First-principles data

MgZr$_2$Pd$_3$ (P4/mmm, no. 123) | LDA | heat of formation: -0.66 eV per atom
InGa$_2$AlAs$_4$ (Pmm2, no. 25) | AM05 (remark: doubtful: it includes the strain energy of another functional's geometry) | heat of formation: -0.31 eV per atom
Ni9GaGe2 (P-3m1) | r2SCAN+rVV10 | heat of formation: -0.27 eV per atom
LaAu$_2$Cd (Fm$\bar{3}$m, no. 225) | PET-OMat-S (machine-learned potential) | heat of formation: -0.68 eV per atom
Zr$_2$ZnIn (Pmmm, no. 47) | LAK | heat of formation: -0.29 eV per atom
K$_2$CdGeTe$_4$ (I$\bar{4}$, no. 82) | SevenNet-0+D3(BJ) (machine-learned potential) (remark: doubtful: it relaxed to a cell whose proportions differ from the given one's by over 8%) | heat of formation: -0.56 eV per atom
YZrSb (P4/nmm, no. 129) | PBEsol | heat of formation: -0.90 eV per atom
Ru3AlNi2 (P3m1) | HSE06 | heat of formation: -0.05 eV per atom
MgCdZnSe$_3$ (P6$_3$mc, no. 186) | r2SCAN+rVV10 | heat of formation: -0.98 eV per atom
stannite Cu2HgSiTe4 (I-42m) | PET-OMAD-S (machine-learned potential) | heat of formation: -0.07 eV per atom
Sn$_2$AsTe (R$\bar{3}$m, no. 166) | RPA@r2SCAN (remark: doubtful: it includes the strain energy of another functional's geometry) | heat of formation: -0.12 eV per atom
cubic SnHfO$_3$ | PBEsol | heat of formation: -2.43 eV per atom
Heusler TaRu$_2$Al | PBEsol | heat of formation: -0.72 eV per atom
Cd$_3$ZnSe$_4$ (R3m, no. 160) | PBEsol | heat of formation: -0.58 eV per atom
Mg$_2$PbSnTe$_4$ (Pmm2, no. 25) | r2SCAN | heat of formation: -0.66 eV per atom
Cu$_3$TaSeS$_2$Te (Cm, no. 8) | optB88-vdW | heat of formation: -0.56 eV per atom
Cs$_4$AuAgAs$_2$ (C2/m, no. 12) | AM05 | heat of formation: -0.38 eV per atom
Mg$_5$CdS$_6$ (C2/m, no. 12) | PBEsol | heat of formation: -1.33 eV per atom
CaCdAg$_4$ (F$\bar{4}$3m, no. 216) | HSE06 (remark: doubtful: it includes the strain energy of another functional's geometry) | heat of formation: -0.19 eV per atom
WPt$_2$Cu (Pmmm, no. 47) | HSE06 | heat of formation: -0.21 eV per atom
Hf$_3$Mo$_2$Pd (P4/mmm, no. 123) | revTPSS (remark: doubtful: it includes the strain energy of another functional's geometry) | heat of formation: -0.30 eV per atom
Ba$_2$SrCa (Cmm2, no. 35) | PBEsol | heat of formation: 0.02 eV per atom
Y$_2$VPt$_3$ (R$\bar{3}$m, no. 166) | HSE06 | heat of formation: -1.13 eV per atom
Ti$_2$Bi$_5$O$_{12}$ (C2/m, no. 12) | HSE06 | heat of formation: -1.69 eV per atom